Computed values

ScIn2GaO6 (space group R3); DFT-r2SCAN (remark: doubtful: it includes the strain energy of another functional's geometry); enthalpy of mixing ΔH_mix from the R3 end members ScIn3O6 and ScGa3O6 17.87 meV atom⁻¹